DFT results

β-Si3N4(0001) with 6.0 NH2 and 6.0 NH per nm², surface N atom (bonded to 2 H and Si, and to In of the adsorbate; donating an H bond to N; level with the adsorbate-free surface's top heavy atom; one of 2 alike) beside the adsorbed product of the step N-InMe2* + NH3 → N-InMe(NH2)* + CH4 (earlier: InMe3 binds at N-H and loses Me as CH4), coverage 0.67 per nm² by r²SCAN+rVV10 (remark: the product may have lower forms) => N–H bond length 1.02 angstrom, N–Si bond length 1.77 angstrom, d(N–In_ads) 2.42 angstrom, hydrogen-bond distance from the donated H to the N acceptor 2.15 angstrom